{"compound": "diamond cubic Si", "space_group": "Fd3̄m", "system": "complex formed by a hydrogen interstitial and aluminum at a substitutional site, lowest-energy configuration for each charge state", "method": "HSE06", "minimum principal component of the elastic dipole tensor for q = 0 (positive = expansive) [eV]": 6.4, "middle principal value of the elastic dipole tensor P_ij at q = 0 (positive = expands the crystal) [eV]": 7.5, "maximum eigenvalue of the elastic dipole tensor P_ij for q = 0 (positive = expansive) [eV]": 8.5}
{"compound": "amorphous HfO₂ surface with an F coverage of 6.7 nm⁻²", "system": "reaction Hf* + 4 F* + HI(g) → Hf vacancy + HfF3I(g) + HF(g) at a top Hf atom (originally bonded to 5 F and 1 O), 1.19 nm² supercell", "method": "r2SCAN+rVV10", "remark": "this method missed its lab check on which materials etch; one patch of a glass that a learned potential made; the surface is metastable, as it has a lower form", "overall reaction energy per atom removed [eV]": 4.63}
{"compound": "amorphous 3:1:2 indium-gallium-zinc oxide", "system": "O atom (neighbours Zn at 1.95 Å (which has 4 O), Zn at 2.15 Å (4 O), In at 2.15 Å (5 O), In at 2.26 Å (5 O); 2.6 Å from the defect) at an O vacancy holding one H (charge +1; as H on metal; the missing O was bonded to 1 In and 3 Zn; nearest metals Zn at 2.0 Å, In at 2.1 Å, Zn at 2.4 Å, Zn at 2.5 Å and Zn at 3.4 Å)", "method": "r2SCAN", "remark": "not checked against measurements; a learned potential made the glass; without the cell's charged background, about 0.2 eV higher per unit of positive charge; with the core hole its sign may differ", "initial-state chemical shift of the O 1s binding energy from its mean in the defect-free film [eV]": 0.24, "defect-induced initial-state shift in the O 1s binding energy of the same atom [eV]": 0.56}
{"compound": "amorphous InGaZnO₄", "system": "O atom (bonded to 2 In and 1 Zn; 2.64 Å from the defect) at an O vacancy holding two H (charge 0; as two H on metals; the missing O was bonded to 1 Ga and 3 Zn; nearest metals Zn at 1.7 Å, Zn at 1.9 Å, Zn at 2.5 Å, Ga at 3.1 Å and In at 3.4 Å)", "method": "HSE06 on r2SCAN geometries", "remark": "such values missed their lab check; a learned potential made the glass", "¹⁷O quadrupolar coupling constant C_Q [MHz]": 5.20}